{"formula": "2H-cuprous aluminate", "case": "+1% equibiaxial strain in (10-10)", "xc": "WC", "calculated minimum direct band gap [eV]": 2.435}
{"formula": "rhombohedral ScAuO2", "sg": "R-3m, No. 166", "xc": "r2SCAN+D3(BJ)", "V/N [Å3/atom]": 13.6}
{"formula": "cubic ordered Sr0.25Ca0.75Po", "sg": "Pm-3m, No. 221", "case": "+1.5% biaxial strain in (110), no Poisson relaxation", "xc": "PET-MAD-S 1.6 (machine-learned potential)", "total energy per atom referenced to zero strain [meV atom⁻¹]": 4.266, "average of the two in-plane principal stresses (tension taken as positive) [GPa]": 1.235}
{"formula": "hexagonal Al3RuTa2", "sg": "P63/mmc, No. 194", "xc": "mBEEF", "formation energy [eV per atom]": -0.47}
{"formula": "triclinic Al11Cr4", "sg": "P-1, No. 2", "case": "+3.6% [100] uniaxial strain, lateral dimensions fixed", "xc": "DFT-r2SCAN", "net magnetic moment μ [μ_B/atom]": 0.34}
{"formula": "YTiTa2O8", "sg": "I-4", "xc": "DFT-r2SCAN", "formation energy [eV per atom]": -3.30}
{"formula": "tetragonal W7Ti", "sg": "P4/mmm, No. 123", "xc": "LAK", "electronic density of states near the Fermi level (within about 0.2 eV) [states/eV per atom]": 0.351}
{"formula": "triclinic C24H12Cl4N4O2S8", "sg": "P-1, No. 2", "case": "at 0.5 gigapascals", "xc": "rVV10", "electronic density of states near the Fermi level (within about 0.4 eV) [states/eV per atom]": 0.079}